Computed values

Crystal  Symmetry  Case  Method  Result
TiCuSn  P63mc  (0001) surface  learned potential, on a structure that it relaxed and DFT didn't  adsorption energy of H by a learned potential, on a structure that it relaxed and DFT didn't -0.40 eV; adsorption energy of CH3 by a learned potential, on a structure that it relaxed and DFT didn't 0.09 eV; adsorption energy of H less that of CH3 by a learned potential, on a structure that it relaxed and DFT didn't -0.50 eV
LaPtGeSi₂  P4/nmm  (100)-oriented surface  learned potential, on a structure that it relaxed and DFT didn't  adsorption energy of H by a learned potential, on a structure that it relaxed and DFT didn't -0.42 eV; adsorption energy of CH3 by a learned potential, on a structure that it relaxed and DFT didn't 0.31 eV; adsorption energy of H less that of CH3 by a learned potential, on a structure that it relaxed and DFT didn't -0.73 eV
Mg₂Cu₃Ga  R3̄m  (101̄1)-oriented surface  learned potential, on a structure that it relaxed and DFT didn't  adsorption energy of H by a learned potential, on a structure that it relaxed and DFT didn't -0.29 eV; adsorption energy of CH3 by a learned potential, on a structure that it relaxed and DFT didn't 0.71 eV; adsorption energy of H less that of CH3 by a learned potential, on a structure that it relaxed and DFT didn't -1.00 eV
NdRhIn5  P4/mmm  (001) surface  learned potential, on a structure that it relaxed and DFT didn't  adsorption energy of H by a learned potential, on a structure that it relaxed and DFT didn't 0.00 eV